DFT results

hybrid DFT (HSE06) predicts that a Zn atom occupying a Co lattice site (Zn_Co) in AgCoF₄ (No. 10) (1/4 substitution) (remark: doubtful: the run may have ended in a false, metastable or unconverged electronic or spin state) has a theoretical largest Eg near the Fermi energy of 0.956 eV and a theoretical highest occupied to lowest unoccupied eigenvalue gap of 0.000 eV.